Y₂CrCoO₆ [P-6m2] by DFT-PBEsol -> ΔEf -2.45 eV per atom
Ta₂Mo₂S₅Se₃ [Pm] by PBE+D3(BJ) -> ΔEf -0.94 eV per atom
rock-salt YS [Fm-3m] by DFT-PBE -> ΔEf -2.01 eV per atom
CoNiB [Ima2] by MACE-MPA-0 (machine-learned potential) -> ΔEf -0.26 eV per atom
Li2SnMoO6 [R3] by DFT-PBEsol -> ΔEf -1.92 eV per atom
Ti₃VO₈ [P2/m] by DFT (r2SCAN) -> ΔEf -3.12 eV per atom
CoPt₂NiSi₄ [Pm] by DFT-PBEsol -> ΔEf -0.66 eV per atom
Sm₂AuAgSb₄ [P-4m2] by PET-OMat-S (machine-learned potential) (remark: not the ground state) -> ΔEf -0.68 eV per atom